Calculations on a Ga atom (bonded to 4 O; 3.61 Å from the defect) at an O vacancy (charge 0; the missing O was bonded to 3 In; nearest metals In at 1.9 Å, In at 2.0 Å, In at 2.1 Å, Zn at 2.9 Å and Ga at 3.4 Å) in a-InGaZnO4 model prepared by cooling at 3 K/ps with r2SCAN meta-GGA (remark: such values missed their lab check; a learned potential made the glass) yield a C_Q (e²qQ/h) of ⁷¹Ga of 12.2 MHz and a quadrupole asymmetry parameter η of 0.46.